PBEsol gives Zr6PdZn (Pm-3) a density of states within about 0.2 eV of the Fermi energy of 1.301 states/eV per atom. PBE gives B2 YRh (Pm$\bar{3}$m) (remark: doubtful) a density of states within about 0.2 eV of the Fermi energy of 0.548 states/eV per atom and an average band velocity magnitude at E$_F$ of 4.820 10⁵ m/s. PBEsol predicts that CaZrPd4P4 (C2/m) has a density of states within about 0.2 eV of the Fermi energy of 0.343 states/eV per atom. AM05 predicts that Ba2FeNbO6 (P4/mmm) (+1.6% biaxial strain in the (110) plane) has a density of states within about 0.2 eV of the Fermi energy of 0.251 states/eV per atom, a DOS spin polarization near E$_F$ of -46.99 % and a maximum spin magnetic moment on a single atom of 3.425 Bohr magnetons. PW91 gives Mo$_6$CoIr (Pm$\bar{3}$) a density of states within about 0.2 eV of the Fermi energy of 1.250 states/eV per atom, a DOS spin polarization near E$_F$ of -10.77 % and a maximum spin magnetic moment on a single atom of 1.123 Bohr magnetons. PBE gives B2 CoAl (Pm-3m) (at 3 GPa) a density of states within about 0.2 eV of the Fermi energy of 0.415 states/eV per atom, an average band velocity magnitude at E$_F$ of 2.892 10⁵ m/s, a polarization-averaged intraband plasma energy of 3.996 eV and a direction-averaged resistivity scaling figure of merit (ρ$_{0λ}$) of 17.08 10⁻¹⁶ Ω m². PBEsol gives La$_2$PdNiSi$_4$ (Amm2) a density of states within about 0.2 eV of the Fermi energy of 0.426 states/eV per atom. PBEsol+SOC gives PtAu (P4/mmm) (+0.5% biaxial strain in the (110) plane) a density of states within about 0.2 eV of the Fermi energy of 0.719 states/eV per atom and an average band velocity magnitude at E$_F$ of 5.166 10⁵ m/s. r2SCAN gives Ta$_2$NbCN$_2$ (Pm) (biaxial ε$_∥$ = +3%, (100) plane) a density of states within about 0.2 eV of the Fermi energy of 0.241 states/eV per atom. PBEsol gives MnCoNi (P3m1) (biaxially strained by +3% in the (0001) plane, cell otherwise fixed) a density of states within about 0.2 eV of the Fermi energy of 1.507 states/eV per atom, an average band velocity magnitude at E$_F$ of 2.558 10⁵ m/s, a DOS spin polarization near E$_F$ of 3.35 %, a maximum spin magnetic moment on a single atom of 1.022 Bohr magnetons and an average of the two in-plane principal stresses (tension taken as positive) of 16.25 GPa. PW91 gives ZrSnS$_3$Se (P3m1) (remark: doubtful) a density of states within about 0.2 eV of the Fermi energy of 0.168 states/eV per atom. r2SCAN+rVV10 gives ZrMoCN (P3m1) (+1.5% uniaxial strain along [0001]) a density of states within about 0.2 eV of the Fermi energy of 0.737 states/eV per atom and an average band velocity magnitude at E$_F$ of 3.017 10⁵ m/s.